Simulation summary

| Compound | Symmetry | System | Theory | Cell volume per atom [Å³ per atom] |
|---|---|---|---|---|
| ordered ZnS$_{0.6}$Se$_{0.4}$ | No. 160 | -2% uniaxial strain along [1-100] | DFT-PBE | 21.3 |